We ran r2SCAN on MgCu4P2 in No. 166 ([11-20] axis strained uniaxially by -2%) and found that its mean atomic volume is 13.6 Å3/atom.
When Ag2Ni5 in I4/mmm is calculated with HSE06 (remark: doubtful: the cell isn't fully relaxed), the net magnetic moment μ is 0.62 μB/atom.
When ordered ScAgCuIn0.5Ga0.5 in No. 115 is calculated with PET-MAD-S 1.6 (machine-learned potential), the enthalpy of formation is -0.31 eV per atom.
When Pd8Mn in No. 139 (AFM, alternating (001) planes) is calculated with PBEsol, the electronic DOS in a window of about ±0.4 eV centered on the Fermi energy is 1.281 states/eV per atom and the maximum local spin moment is 3.882 μ_B.
We ran HSE06 on PdAgZnAl in No. 129 and found that its electronic DOS in a window of about ±0.4 eV centered on the Fermi energy is 0.217 states/eV per atom.
We ran HISS on ordered K1.5Rb1.5H2Br in No. 5 (remark: doubtful) and found that its directional harmonic mean hole mass ⟨1/m_h*⟩⁻¹ is 3.013 m_e.
We ran PBEsol on TaAu3 in No. 225 and found that its electronic DOS in a window of about ±0.2 eV centered on the Fermi energy is 0.407 states/eV per atom and its mean magnitude of the group velocity on the Fermi surface is 5.897 10⁵ m/s.
When Cr3In in Pm-3n is calculated with PBEsol, the electronic DOS in a window of about ±0.2 eV centered on the Fermi energy is 0.851 states/eV per atom.
When CdZn4SSe4 in I-4m2 is calculated with PBEsol, the bulk modulus is 65 GPa.
We ran AM05 on Pb2RuTaO6 in No. 123 ((110) plane strained biaxially by +2%, remaining dimensions unchanged) and found that its electronic DOS in a window of about ±0.2 eV centered on the Fermi energy is 0.339 states/eV per atom, its spin polarisation in the vicinity of the Fermi level is -30.59 % and its maximum local spin moment is 0.640 μ_B.
When Sc6Si2BC in No. 12 is calculated with TM, the electronic DOS in a window of about ±0.2 eV centered on the Fermi energy is 0.800 states/eV per atom.
When TaW2SnS8 in P3m1 (+1% uniaxial strain along [11-20]) is calculated with r2SCAN+D3(BJ), the mean ε_trans is -0.206 %.